When CH3OH on Rh(111) with 1.3 hfac nm⁻² preadsorbed (1.57 nm² cell, hfac: hexafluoroacetylacetonate) is calculated with rev-vdW-DF2, the shortest bond from adsorbate O to surface Rh is 2.15 Å, the C-H bond length within the adsorbate is 1.10 Å, the C-O bond length within the adsorbate is 1.44 Å and the O-H bond length within the adsorbate is 1.00 Å.